First-principles data

| Formula | Symmetry | Case | Theory | Remark | Result |
|---|---|---|---|---|---|
| TaMoN2 (tantalum molybdenum nitride) | P63/mmc, #194 | (10-10) in-plane biaxial strain of +0.75% | PBE | - | density of electronic states g(E) within roughly 0.2 eV on either side of the Fermi level 0.279 states/eV per atom; energy difference ΔE with respect to the unstrained lattice 2.674 meV/atom; mean biaxial stress (tension positive) 5.587 GPa |
| Si3C | P-4m2 | +3.6% biaxial strain in the (001) plane | GFN1-xTB (tight binding) | - | density of electronic states g(E) within roughly 0.2 eV on either side of the Fermi level 0.088 states/eV per atom; energy difference ΔE with respect to the unstrained lattice 24.46 meV/atom; mean biaxial stress (tension positive) 6.668 GPa |
| Cd7Ge (cadmium germanide) | P4/mmm, #123 | - | r2SCAN | - | density of electronic states g(E) within roughly 0.2 eV on either side of the Fermi level 0.381 states/eV per atom |
| ordered ZrS0.5Se0.5Te | P3m1, #156 | using the Mo2SSeTe2 cell parameters | PBE+D3(BJ) | - | density of electronic states g(E) within roughly 0.2 eV on either side of the Fermi level 0.928 states/eV per atom |
| MnNi2Ge2 (manganese nickel germanide) | Cmcm, #63 | +1.8% [010]/[100] shear strain | PBE | - | density of electronic states g(E) within roughly 0.2 eV on either side of the Fermi level 0.437 states/eV per atom; near-E_F spin polarization 6.01 %; largest atomic spin magnetic moment 3.481 μ_B; energy difference ΔE with respect to the unstrained lattice 0.691 meV/atom; τ 0.874 GPa |
| WTiSSe3 | P3m1, #156 | (0001) in-plane biaxial strain of -1.5% | PBEsol | - | density of electronic states g(E) within roughly 0.2 eV on either side of the Fermi level 0.250 states/eV per atom |
| Mn-Au-Zn compound Mn4AuZn3 | P4/mmm, #123 | - | LDA (VWN) | - | density of electronic states g(E) within roughly 0.2 eV on either side of the Fermi level 0.730 states/eV per atom; near-E_F spin polarization -33.72 %; largest atomic spin magnetic moment 3.490 μ_B |
| Cd-V-Bi compound CdVBi2 | R-3m, #166 | - | LDA | - | density of electronic states g(E) within roughly 0.2 eV on either side of the Fermi level 0.698 states/eV per atom; Fermi velocity averaged over the Fermi surface 3.424 10⁵ m/s |
| VBC | P-6m2, #187 | (11-20) in-plane biaxial strain of +1.2% | PBE | - | density of electronic states g(E) within roughly 0.2 eV on either side of the Fermi level 0.609 states/eV per atom; Fermi velocity averaged over the Fermi surface 4.250 10⁵ m/s |
| La-Pd compound LaPd5 | P6/mmm, #191 | - | PBE | - | density of electronic states g(E) within roughly 0.2 eV on either side of the Fermi level 0.830 states/eV per atom |
| Ti3AlB | Pm-3m | -3.6% uniaxial strain along [110] | revPBE | - | density of electronic states g(E) within roughly 0.2 eV on either side of the Fermi level 0.607 states/eV per atom |
| hcp Nb | P63/mmc | - | r2SCAN | - | density of electronic states g(E) within roughly 0.2 eV on either side of the Fermi level 1.333 states/eV per atom |
| ZrVSi2 (zirconium vanadium silicide) | Immm, #71 | - | r2SCAN | - | density of electronic states g(E) within roughly 0.2 eV on either side of the Fermi level 0.488 states/eV per atom; Fermi velocity averaged over the Fermi surface 5.260 10⁵ m/s |
| ordered TiSi0.5Ge1.5 | C2, #5 | - | PBEsol | - | density of electronic states g(E) within roughly 0.2 eV on either side of the Fermi level 0.367 states/eV per atom |
| Fe-Pt-Pd compound FePtPd2 | Fm-3m, #225 | under 8 GPa pressure | r2SCAN | - | density of electronic states g(E) within roughly 0.2 eV on either side of the Fermi level 0.669 states/eV per atom; Fermi velocity averaged over the Fermi surface 3.418 10⁵ m/s; near-E_F spin polarization -33.34 %; largest atomic spin magnetic moment 3.461 μ_B |
| CaHfPd4P4 (calcium hafnium palladium phosphide) | C2/m, #12 | - | r2SCAN | - | density of electronic states g(E) within roughly 0.2 eV on either side of the Fermi level 0.264 states/eV per atom |
| PtGe (platinum monogermanide) | P-3m1, #164 | using the SnGe cell parameters | PBEsol | - | density of electronic states g(E) within roughly 0.2 eV on either side of the Fermi level 0.494 states/eV per atom |
| NbS2 (niobium disulfide) | P-3m1, #164 | (0001) biaxial strain, ε_∥ = +3%, ε_⊥ = 0 | GFN1-xTB (tight binding) | - | density of electronic states g(E) within roughly 0.2 eV on either side of the Fermi level 1.240 states/eV per atom; Fermi velocity averaged over the Fermi surface 1.729 10⁵ m/s; energy difference ΔE with respect to the unstrained lattice 13.12 meV/atom; mean biaxial stress (tension positive) 3.765 GPa |
| NaAuCl2 (sodium gold chloride) | Amm2, #38 | using the NaAgCl2 cell parameters | PBEsol | doubtful | density of electronic states g(E) within roughly 0.2 eV on either side of the Fermi level 0.037 states/eV per atom |
| NbZr2O6 (niobium zirconium oxide) | P-3m1, #164 | - | LDA | doubtful: the average over energy may be far from the value at the Fermi level itself, and can even change the other way | density of electronic states g(E) within roughly 0.2 eV on either side of the Fermi level 0.737 states/eV per atom |
| NbZr2CN2 | Immm, #71 | - | PBE | - | density of electronic states g(E) within roughly 0.2 eV on either side of the Fermi level 0.348 states/eV per atom |
| Be-Sc compound Be2Sc | Fd-3m, #227 | under 9 GPa pressure | PBE | doubtful | density of electronic states g(E) within roughly 0.2 eV on either side of the Fermi level 0.529 states/eV per atom |
| NbTe2 (niobium ditelluride) | P63/mmc, #194 | - | r2SCAN+rVV10 | - | density of electronic states g(E) within roughly 0.2 eV on either side of the Fermi level 0.889 states/eV per atom |
| Ti-Mo compound TiMo | Cmmm, #65 | (001) in-plane biaxial strain of +0.5% | PBE | - | density of electronic states g(E) within roughly 0.2 eV on either side of the Fermi level 1.189 states/eV per atom; Fermi velocity averaged over the Fermi surface 4.445 10⁵ m/s; energy difference ΔE with respect to the unstrained lattice 0.409 meV/atom; mean biaxial stress (tension positive) 1.227 GPa |
| Al2B2N3Sb | P3m1, #156 | - | PBE | - | density of electronic states g(E) within roughly 0.2 eV on either side of the Fermi level 0.196 states/eV per atom |
| LiScFe2O4 (lithium scandium iron oxide) | P4/mmm, #123 | - | r2SCAN | - | density of electronic states g(E) within roughly 0.2 eV on either side of the Fermi level 0.270 states/eV per atom; near-E_F spin polarization -58.38 %; largest atomic spin magnetic moment 3.196 μ_B |
| Ti2AlN | P63/mmc | +0.5% biaxial strain in the (10-10) plane | PBEsol | - | density of electronic states g(E) within roughly 0.2 eV on either side of the Fermi level 0.467 states/eV per atom; energy difference ΔE with respect to the unstrained lattice 0.755 meV/atom; mean biaxial stress (tension positive) 1.803 GPa |
| NbWS2Te2 | - | sheet | LDA | - | density of electronic states g(E) within roughly 0.2 eV on either side of the Fermi level 0.704 states/eV per atom |
| Zn-Sn compound Zn5Sn | R32, #155 | - | PBE | - | density of electronic states g(E) within roughly 0.2 eV on either side of the Fermi level 0.264 states/eV per atom |
| CuPt-ordered GaAs0.5Sb0.5 | R3m, #160 | uniaxial strain ε = -3% along [1-100] | LDA+SOC | - | density of electronic states g(E) within roughly 0.2 eV on either side of the Fermi level 0.043 states/eV per atom |
| Hf2ZrCrN4 (hafnium zirconium chromium nitride) | Pmm2, #25 | - | r2SCAN | - | density of electronic states g(E) within roughly 0.2 eV on either side of the Fermi level 0.353 states/eV per atom; near-E_F spin polarization 14.93 %; largest atomic spin magnetic moment 2.983 μ_B |
| CrP (chromium phosphide) | P-6m2, #187 | - | PBE | - | density of electronic states g(E) within roughly 0.2 eV on either side of the Fermi level 0.575 states/eV per atom; Fermi velocity averaged over the Fermi surface 3.683 10⁵ m/s; energy relative to the Pnma phase 38.93 meV/atom |